Computed values

Se3Cl2 (P21/c), -2.4% uniaxial strain along [100] by PET-MAD-S 1.6+D3(BJ) (machine-learned potential) -> volume per atom 25.9 Å^3/atom